DFT results

PW91 predicts that Cu4Ge2Zr3 in P-62m, #189 (-1% axial strain in the [1-100] direction) has an electronic density of states near the Fermi level (within about 0.2 eV) of 0.350 states/eV per atom.

r2SCAN predicts that Ca2CuO3 in Immm, #71 (sheared by +3.6% between the [001] and [100] axes) has an electronic density of states near the Fermi level (within about 0.2 eV) of 0.115 states/eV per atom, a strain energy E_s of 2.504 meV atom⁻¹ and a τ_shear of 1.779 GPa.

PBEsol predicts that CoNiSi2 in P21, #4 (at the lattice parameters of RuNiSi2) has an electronic density of states near the Fermi level (within about 0.2 eV) of 0.464 states/eV per atom.

PBE gives MoN4Zr3 in P-6m2, #187 an electronic density of states near the Fermi level (within about 0.2 eV) of 0.580 states/eV per atom.

PBEsol predicts that RuPbS4 in Cmmm (at 2.5 GPa) has an electronic density of states near the Fermi level (within about 0.2 eV) of 0.914 states/eV per atom.

LDA (VWN) predicts that AsBiGa2 in P-4m2, #115 (at 1 gigapascals) has an electronic density of states near the Fermi level (within about 0.2 eV) of 0.420 states/eV per atom and a Fermi-surface average of v_F of 9.671 10⁵ m/s.

PBEsol gives Ge3HfSi3W2 in I4mm, #107 an electronic density of states near the Fermi level (within about 0.2 eV) of 0.239 states/eV per atom.

PBE predicts that Hg2PF in R3m (at 6 GPa) has an electronic density of states near the Fermi level (within about 0.2 eV) of 0.161 states/eV per atom.

LDA gives Ce3Ga in Pm-3m (at 2 GPa) an electronic density of states near the Fermi level (within about 0.2 eV) of 2.896 states/eV per atom and a Fermi-surface average of v_F of 1.562 10⁵ m/s.

PBE gives Ba2Cl4CuI2 in I4/mmm, #139 an electronic density of states near the Fermi level (within about 0.2 eV) of 0.237 states/eV per atom, a spin polarisation of the electronic states near the Fermi level of -3.55 % and a largest on-site spin moment of 0.136 Bohr magnetons.

RPBE predicts that SnGe in F-43m (-1% uniaxial strain along [111]) has an electronic density of states near the Fermi level (within about 0.2 eV) of 0.044 states/eV per atom.

PBEsol+D3 predicts that AsAuCu2S4 in P-42m, #111 has an electronic density of states near the Fermi level (within about 0.2 eV) of 0.472 states/eV per atom.

MS2 gives LaLiP2Pb in Pmmm, #47 (under biaxial strain of -2.25% in the (001) plane) an electronic density of states near the Fermi level (within about 0.2 eV) of 0.258 states/eV per atom.

PBE gives Br3K2 in R-3c, #167 (at 4 gigapascals) (remark: doubtful) an electronic density of states near the Fermi level (within about 0.2 eV) of 0.638 states/eV per atom.

PBEsol predicts that a free-standing 2D crystal of PdS3Se3Ta2 (ε_yy = +4.8%, other strain components zero, y in-plane and ⊥ shortest lattice vector) has an electronic density of states near the Fermi level (within about 0.2 eV) of 0.128 states/eV per atom.

PBE predicts that Ca2CdMgPd in Imm2, #44 (at the lattice parameters of Ca2MgPdZn) has an electronic density of states near the Fermi level (within about 0.2 eV) of 0.585 states/eV per atom.

r2SCAN gives Fe2PdPt in Cmmm, #65 an electronic density of states near the Fermi level (within about 0.2 eV) of 0.583 states/eV per atom, a Fermi-surface average of v_F of 4.826 10⁵ m/s, a spin polarisation of the electronic states near the Fermi level of -52.75 % and a largest on-site spin moment of 3.182 Bohr magnetons.

PBE+D3(BJ) predicts that InVTe4 in P2/m (+0.75% biaxial strain in the (001) plane) has an electronic density of states near the Fermi level (within about 0.2 eV) of 0.760 states/eV per atom, a spin polarisation of the electronic states near the Fermi level of 14.26 %, a largest on-site spin moment of 0.994 Bohr magnetons, a strain energy E_s of 0.454 meV atom⁻¹ and a mean in-plane stress (negative in compression) of 0.407 GPa.

PBEsol predicts that Te8WZr in P422, #89 (+3.6% (001) biaxial strain, out-of-plane dimension fixed) (remark: doubtful) has an electronic density of states near the Fermi level (within about 0.2 eV) of 0.337 states/eV per atom.

PBEsol gives ordered Ta0.5Nb0.5C in P-6m2, #187 (under biaxial strain of -2.4% in the (0001) plane) an electronic density of states near the Fermi level (within about 0.2 eV) of 0.722 states/eV per atom and a Fermi-surface average of v_F of 3.787 10⁵ m/s.

PBE gives C5NbSi4 in P3m1, #156 an electronic density of states near the Fermi level (within about 0.2 eV) of 0.243 states/eV per atom.

WC predicts that AsBiFe2K in I4mm, #107 (under biaxial strain of +0.75% in the (100) plane) has an electronic density of states near the Fermi level (within about 0.2 eV) of 0.468 states/eV per atom, a spin polarisation of the electronic states near the Fermi level of 9.90 %, a largest on-site spin moment of 2.092 Bohr magnetons, a strain energy E_s of -0.101 meV atom⁻¹ and a mean in-plane stress (negative in compression) of -0.051 GPa.

rev-vdW-DF2 gives BiS4SbSn in R3m, #160 (at the lattice parameters of SnBiSbSe4) an electronic density of states near the Fermi level (within about 0.2 eV) of 0.529 states/eV per atom.

WC predicts that a free-standing 2D crystal of MoReSe4 (uniaxial strain of +2.25% parallel to the shortest primitive vector) has an electronic density of states near the Fermi level (within about 0.2 eV) of 0.564 states/eV per atom.

PBE predicts that B1 CNb (under biaxial strain of +2.25% in the (001) plane) has an electronic density of states near the Fermi level (within about 0.2 eV) of 0.389 states/eV per atom, a Fermi-surface average of v_F of 7.735 10⁵ m/s, a strain energy E_s of 23.21 meV atom⁻¹ and a mean in-plane stress (negative in compression) of 14.85 GPa.

PBE gives Pt2Ge in P63/mmc (at 6 GPa) an electronic density of states near the Fermi level (within about 0.2 eV) of 0.591 states/eV per atom.

RPBE gives Ge4TiV in F222, #22 (under biaxial strain of -0.8% in the (001) plane) an electronic density of states near the Fermi level (within about 0.2 eV) of 0.402 states/eV per atom.

SCAN gives CoS4Ta in P-6m2, #187 (at 0.5 gigapascals) an electronic density of states near the Fermi level (within about 0.2 eV) of 0.689 states/eV per atom.

PBEsol predicts that CaGe4LaPd4 in C2/m, #12 has an electronic density of states near the Fermi level (within about 0.2 eV) of 0.546 states/eV per atom.

PBEsol gives SiTi in Cmmm, #65 (-2% axial strain in the [100] direction) an electronic density of states near the Fermi level (within about 0.2 eV) of 0.553 states/eV per atom, a strain energy E_s of 2.727 meV atom⁻¹ and a uniaxial stress σ (positive in tension) of -2.761 GPa.

r2SCAN predicts that FeMnNi6 in P4/mmm, #123 (under biaxial strain of +1.6% in the (001) plane) has an electronic density of states near the Fermi level (within about 0.2 eV) of 0.461 states/eV per atom, a spin polarisation of the electronic states near the Fermi level of -38.30 % and a largest on-site spin moment of 3.692 Bohr magnetons.

AM05 gives In in P63/mmc an electronic density of states near the Fermi level (within about 0.2 eV) of 0.440 states/eV per atom.